Calculated properties

Co4 Sc1 Zn1 (F4̄3m), +3% [111] uniaxial strain by r2SCAN meta-GGA → average volume per atom 13.0 Å³/atom
GaAlN2 (R-3m), +1.5% uniaxial strain along [0001] by DFT (PBEsol) → strain energy 3.290 meV atom⁻¹, uniaxial stress (+ tensile, − compressive) 8.464 GPa
Au1 Ca1 H3 (R3m) by HSE06 hybrid DFT → crystallographic density D_x 6.180 g cm⁻³, average nearest-neighbor distance ⟨d_NN⟩ 1.836 Å, lattice parameter a 5.259 Å, c 8.078 Å, average Ca-site bond length (9 nearest neighbors) 2.615 Å
Pd1 Sb1 Sr1 (P6̄m2) by DFT (PBEsol) → electronic density of states near the Fermi level (within about 0.2 eV) 0.510 states/eV per atom, Fermi velocity averaged over the Fermi surface 5.864 10⁵ m/s
Ag5 Sn1 (P6̄2m), +2% biaxial strain in (0001), no Poisson relaxation by r2SCAN meta-GGA (remark: doubtful) → strain energy 9.126 meV atom⁻¹
La1 Mg4 Y1 (F4̄3m) by r2SCAN+SOC → electronic density of states near the Fermi level (within about 0.2 eV) 0.896 states/eV per atom
NaBaYWO6 (F-43m) by HSE06 hybrid DFT → average volume per atom 14.2 Å³/atom
Ba1 Ga4 O8 Sr1 (P3̄1m) by HSE06 hybrid DFT → calculated minimum direct band gap 4.590 eV
Pb1 Si1 (Ibam), same cell size and shape as SiSn by SCAN+rVV10 (remark: doubtful) → electronic density of states near the Fermi level (within about 0.2 eV) 0.477 states/eV per atom
Ge1 Si1 Sn1 (P3m1) by DFT-LDA → electronic density of states near the Fermi level (within about 0.2 eV) 0.026 states/eV per atom
B1 Ga3 P3 Sb1 (Amm2), same cell size and shape as Al₃BP₃Sb by RS-DDH → calculated minimum direct band gap 1.371 eV
AsFCl2 (Cm), at 4.5 GPa by r2SCAN+D3(BJ) (remark: without LO-TO splitting) → highest-frequency Γ mode without LO–TO splitting 545 cm^-1
Ba3 Pb2 S6 Sn1 (C2) by DFT (PBEsol) → bulk modulus B 41 GPa
ilmenite MgSnO₃ by r2SCAN+D3(BJ) → average high-frequency dielectric constant 3.557, n_∞ (orientational average) 1.886, refractive index difference n_e − n_o -0.088
Cd3 Ni2 Pd1 (P4/mmm) by SevenNet-0 (machine-learned potential) → highest Γ-point phonon frequency of the simulation cell 194.9 cm^-1
N2 P1 Sn1 Ti4 (P6̄m2) by vdW-DF3-opt1 → enthalpy of formation -1.45 eV/atom